Calculated properties

With r2SCAN molecular dynamics, we obtain for one impact of a neutral 25 eV Ar atom on Si(100)-(2×1), with one Cl on each dimer atom (incident along the normal, on a line that passes 1.91 Å from Si 1.2 Å below the top and 0.14 Å from Si 2.5 Å below the top, slab at 0 K, depths below the host's highest atom, negative above it) (remark: one trajectory, not a mean) an E_kin of the projectile at 1.2 fs of 25.04 eV, an E_kin of the projectile at 7.1 fs of 24.97 eV, an E_kin of the projectile at 13 fs of 24.62 eV, an E_kin of the projectile at 19 fs of 23.91 eV, an E_kin of the projectile at 25.1 fs of 23.44 eV and an E_kin of the projectile at 31.2 fs of 23.70 eV.

With r2SCAN molecular dynamics, we obtain for one impact of a neutral 14.3 eV Xe atom on bare Pt(111) surface (incidence angle 45° from the surface normal, impact parameters 1.37 and 0.74 Å to two top-layer Pt atoms, slab at 0 K, depth measured from the topmost host atom, positive inward) (remark: one trajectory, not a mean) an E_kin of the projectile at 1.3 fs of 14.36 eV, an E_kin of the projectile at 16.5 fs of 14.39 eV, an E_kin of the projectile at 30.6 fs of 14.41 eV, an E_kin of the projectile at 44.8 fs of 14.31 eV, an E_kin of the projectile at 59 fs of 13.92 eV and an E_kin of the projectile at 73.7 fs of 11.43 eV.

Calculations on one impact of a neutral 35 eV Ar atom on free sheet of graphene (θ = 0° from the surface normal, impact parameters b1 = 1.10 Å and b2 = 1.11 Å (both top-layer C), T_slab = 0 K, depth = 0 at the topmost host atom, negative above) with r2SCAN molecular dynamics (remark: one trajectory, not a mean) yield an E_kin of the projectile at 1 fs of 35.02 eV, an E_kin of the projectile at 6 fs of 34.61 eV, an E_kin of the projectile at 11.1 fs of 31.51 eV, an E_kin of the projectile at 16.7 fs of 19.88 eV, an E_kin of the projectile at 19.5 fs of 12.97 eV and an E_kin of the projectile at 27.1 fs of 2.18 eV.

With r2SCAN molecular dynamics, we obtain for one impact of a neutral 8 eV He atom on bare W(100) surface (0° off-normal, 0 K slab, initial line of flight 0.70 Å from W in the top layer and 1.57 Å from W at z = 1.5 Å, depth z positive into the slab from the outermost host atom) (remark: one trajectory, not a mean) an E_kin of the projectile at 0.7 fs of 7.97 eV, an E_kin of the projectile at 4 fs of 7.91 eV, an E_kin of the projectile at 7.3 fs of 7.74 eV, an E_kin of the projectile at 10.7 fs of 6.70 eV, an E_kin of the projectile at 13.8 fs of 2.02 eV and an E_kin of the projectile at 15.9 fs of 3.90 eV.